DFT results

According to r2SCAN + Landauer transport, the hcp Ru(0001) / bcc Mo(110) junction (mean of 3 small samples, listed from the bottom up, matched at 15:14 surface cells, strained by up to 1.4%, each crystal's close-packed rows turned from the last one's by 11°, with about 25% of the atoms exchanged at random between the two interfacial planes) (remark: this method missed its lab check on sharp joins of pure metals; the mixing is imposed, and needn't be stable) has a resistance-area product of 0.805 fΩ m².
At the rev-vdW-DF2 level, the (101) face of zirconium trialuminide (ZrAl$_3$) (No. 139) (outer planes as cut: Al/Zr/Al/Zr at depths of 0.0/0.5/1.0/1.4 Å, axes: 4.0 × 4.0 × 17.3 Å) (remark: not checked against measurements) shows a surface energy per unit area (at mid-range chemical potentials) of 2.02 J/m2, a surface energy per unit area (Al-poor limit) of 1.90 J/m2 and a surface energy per unit area (Al-rich limit) of 2.15 J/m2.
At the HSE06 + a hydrogenic model with r2SCAN's band mass level, Gd on Zn's site in Zn2SnO4 (P4122) (on the 4c site with 4 O neighbours at a mean 1.99 Å) (remark: the host's gap may be too narrow; this method missed its lab check; 4f levels left out) shows a (+/0) charge transition level above the VBM of 3.30 eV and a (+/0) charge transition level below the CBM of 0.03 eV.
At the r2SCAN-D4//ωB97X-D3(BJ) level, the gas-phase DEA channel MoO$_2$(NH$_2$) + e⁻ → MoO$_2$ + NH$_2$⁻ (remark: not checked against measurements) shows a thermochemical reaction threshold ΔE(0 K) of 3.59 eV.
According to r2SCAN with half a core hole, an O atom (neighbours In at 2.02 Å (which has 5 O), In at 2.15 Å (6 O), In at 2.17 Å (5 O)) in In$_2$O$_3$ (amorphous) (pristine, quenched model 2, 1 eV broadening, energies calibrated against the measured ZnO peak) (remark: such values missed their lab check; a learned potential made the glass) has a leading-edge position of the O K-edge XAS at σ$_{abs}$ = 0.25 Mb of 531.03 eV, an O K-edge XAS centroid (528–548 eV) of 538.18 eV, an O K-edge XANES peak energy (peak 1 of 3) of 533.7 eV, an O K-edge XAS peak position (peak 2 of 3) of 537.1 eV and an energy position of peak 3 of 3 in the O K-edge absorption spectrum of 539.7 eV.
At the DFT-r2SCAN level, intermetallic Y$_2$Ni$_2$Sn (No. 71) (r²SCAN geometry, a < b < c setting) shows a v$_F$ (Fermi-surface average) of 4.23 ×10⁵ m/s.
According to DFT-r2SCAN, wurtzite GaN with 8.33% Be and 8.33% Sn on the cation sublattice (zero external stress, random alloy modelled by one Ga$_{40}$Be$_4$Sn$_4$N$_{48}$ SQS, no domain walls) (remark: not checked against measurements) has an elastic constant C$_{11}$ of 347 GPa, an elastic constant C$_{12}$ of 126 GPa, an elastic constant C$_{13}$ of 93 GPa, an elastic constant C$_{33}$ of 375 GPa and an elastic constant C$_{44}$ of 94 GPa.
According to transition-state theory on ωB97M-V//r2SCAN+rVV10, the reaction Ru(tmm)(CO)3 → Ru(tmm)(CO)2* + CO (Ru(tmm)(CO)3 = tricarbonyl(trimethylenemethane)ruthenium) on amorphous SiO$_2$ surface with a Si-CH$_3$ density of 4.1 nm⁻² (10 Pa gas pressure, 1.45 nm² cell) (remark: r2SCAN+rVV10 missed its lab check on sticking probabilities; may include the release of crowding strain; one patch of a glass that a learned potential made; the saddle may be that of another motion; the slab may have a lower form) has an activation energy of the reaction from the adsorbed state, from the local Arrhenius slope at 250 °C of 1.61 eV, a log10(k/s⁻¹) from the adsorbed state at 250 °C of -0.7, a log10 of the reverse rate constant in s⁻¹ at 250 °C of 8.6 and a log10 of the reaction probability at 250 °C of -13.0.
At the LAK on r2SCAN geometries level, SiGe (F-43m) with Tl replacing 3.12% of the Si atoms (7.3×10²⁰ cm⁻³) (ordered alloy, periodically repeated neutral dopants, lattice constants fixed at the undoped r2SCAN values, no SOC) (remark: not checked against measurements) shows a free-hole density normalized to the dopant density (p/N$_{dop}$) of 1.
According to HSE06 on r2SCAN geometries, an In atom (bonded to 5 O and 1 H; to 5 O without the defect; 2.03 Å from the defect) at an O vacancy holding one H (charge +1; as H on metal; the missing O was bonded to 3 In; nearest metals In at 2.0 Å, In at 2.1 Å, In at 2.3 Å, Zn at 3.1 Å and In at 3.1 Å) in InGaZnO$_4$ (amorphous) (remark: such values missed their lab check, which had only other elements; a learned potential made the glass) has a ¹¹⁵In quadrupole coupling C_Q (eQV_zz/h) of -209 MHz.
According to PW6B95-D3(BJ)//ωB97X-D3(BJ), the formation of GeCl$_3$ and CH$_3$Cl from GeCl$_4$ and CH$_3$ via gas-phase abstraction has a reaction enthalpy ΔH$_r$ (298 K) of 18.0 kJ mol⁻¹.
At the HSE06 on r2SCAN geometries level, a Ga atom (neighbours O at 1.81, 1.84, 1.86 and 1.95 Å; H at 1.94 Å; nearest metal Ga at 3.18 Å; 1.94 Å from the defect) at interstitial H (charge 0; as H on metal; nearest metals Ga at 1.8 Å, Ga at 1.9 Å, Ga at 2.4 Å, Ga at 2.9 Å and Ga at 3.0 Å) in Ga$_2$O$_3$ (amorphous) (remark: a learned potential made the glass; the structure isn't a minimum in HSE06; this method's Ga and In couplings were 30 to 70% too small in two measured radicals; the isotropic part lacks core polarization; this form is never the stable one in HSE06) shows a ⁶⁹Ga isotropic HFC constant of -53.5 MHz, a gallium-69 principal hyperfine value of least magnitude of -43.7 MHz, a ⁶⁹Ga hyperfine coupling A$_{yy}$ (intermediate-magnitude principal value) of -57.7 MHz and a principal value of A(⁶⁹Ga) with the largest magnitude of -58.9 MHz.